{"formula": "Rb5LiO6", "sg": "Imm2", "xc": "HSE06 hybrid DFT", "calculated band gap [eV]": 3.42}
{"formula": "Ca2MgPAs", "sg": "Cmc21", "xc": "PET-OMAD-S (machine-learned potential)", "remark": "without LO-TO splitting", "maximum zone-center phonon frequency (no LO-TO splitting) [cm^-1]": 349}